Simulation summary

r2SCAN gives an O atom (bonded to 1 In, 2 Ga and 1 Zn; 2.87 Å from the defect) at interstitial H (charge -1; as a hydroxyl; nearest metals Zn at 2.3 Å, Ga at 2.6 Å, In at 2.7 Å, In at 2.7 Å and In at 2.8 Å) in a-In–Ga–Zn–O with cation ratio In:Ga:Zn = 1:2:1 (remark: not checked against measurements; a learned potential made the glass; metals trap two of the electrons, and in HSE06 such forms are almost never as stable as charge +1; includes a lasting rearrangement of the glass; without the cell's charged background, about 0.2 eV higher per unit of positive charge; with the core hole its sign may differ) an O 1s binding energy shift in the initial-state approximation, relative to the O mean in the pristine film of 0.71 eV and a defect-induced initial-state shift in the O 1s binding energy of the same atom of 0.09 eV.

r2SCAN predicts that an O atom (bonded to 4 In; 2.90 Å from the defect) at an O vacancy with one H 2.9 Å away (charge -1; as H on metal; the missing O was bonded to 3 In and 1 Zn; the metals nearest to the vacant site are In at 1.9 Å, In at 2.1 Å, Zn at 2.2 Å, In at 2.2 Å and In at 3.6 Å) in a-In–Ga–Zn–O with cation ratio In:Ga:Zn = 4:1:1 (remark: not checked against measurements; a learned potential made the glass; it may ionize in a larger cell; metals trap two of the electrons, and in HSE06 such forms are almost never as stable as charge +1; without the cell's charged background, about 0.2 eV higher per unit of positive charge; with the core hole its sign may differ) has an O 1s binding energy shift in the initial-state approximation, relative to the O mean in the pristine film of 0.41 eV and a defect-induced initial-state shift in the O 1s binding energy of the same atom of 0.05 eV.